compound & space group & system & theory & result \\
\hline
HfSnSe$_{3}$Te & Cm & biaxially strained by +2% in the (100) plane & PBE+D3(BJ) & lattice constant a 14.04 Å; lattice constant b 3.816 Å; lattice constant c 7.033 Å; density 6.713 g/cm³; mean distance to the nearest neighbour 2.734 Å; shortest distance from Hf to its first shell of neighbours 2.664 Å \\
Sc$_{2}$PbSnO$_{6}$ & R$\bar{3}$ & - & GGA-PBE & bulk modulus 122 GPa \\